Simulation summary

Within PBE+D3(BJ), a neutral Cl_i center in beta-ZrNCl (24-atom cell) is found to have a largest shift of a host atom of 0.518 Å.
Within PBE, a S_O center in rock-salt ZnO in Fm-3m (1 in 16) is found to have a theoretical widest gap near the Fermi level of 0.661 eV and a theoretical gap between filled and empty levels of 0.661 eV. In experiments on undoped ZnO (wurtzite, P63mc), the band gap is 3.37 eV.
Within PBEsol, a Fe_Co center (next to 6 Co, 6 Ge and 1 Si) in Co4SiGe3 in R3 (under -1% of biaxial strain in the (0001) plane ({111} on the underlying cubic axes), 6.25% Fe) is found to have a lattice constant a of 6.351 Å, a lattice constant c of 7.888 Å, a mean distance from the doped site to its 13 nearest neighbours of 2.587 Å and a change in volume per atom of 0.074 %.
a Ge2Sb2Te5(010) slab in Cm (6.0 Å film) was studied in PBEsol, where its mean distance to the nearest neighbour equals 2.736 Å, its distance between the film's outermost nuclei equals 3.604 Å and its shortest distance between two atoms equals 2.681 Å.
a Ti2CN(110) slab in P4/mmm (12.9 Å film) was studied in optB88-vdW (remark: doubtful: it includes the strain energy of another functional's geometry), where its surface energy equals 1.73 J/m².
LaYScAlO6 in I-4 was studied in MACE-MPA-0+D3(BJ) (machine-learned potential), where its volume equals 11.6 Å³ per atom.
SnSi2Ge3 in P3m1 was studied in PET-OMat-S (machine-learned potential), where its volume equals 24.4 Å³ per atom.
Within PBE, a neutral Te_i center in PtNiTe2 in R3m (28-atom cell) is found to have a density of states within about 0.4 eV of the Fermi level of 0.502 states/eV per atom.
Within r2SCAN, B2 AuZn in Pm-3m is found to have a density of states within about 0.4 eV of the Fermi level of 0.224 states/eV per atom.
Within LAK, Sn2GeSiO8 in C2 is found to have a mean electron effective mass of 0.47 electron masses.
Within PBEsol, VW3Ge2Si6 in C2/m is found to have a lowest optical phonon at the zone centre (negative if imaginary) of 98.80 cm⁻¹.
A neutral Si_Sn center in Sn2Si5Ge7 in Imm2 (28-atom cell) was studied in LDA, where its theoretical widest gap near the Fermi level equals 0.331 eV and its theoretical gap between filled and empty levels equals 0.331 eV.